We ran DFT (LDA) on a freestanding sheet of Br1 Ge2 P1 (both in-plane lattice constants changed by +1%) and found that its CBM depth below vacuum is 4.69 eV.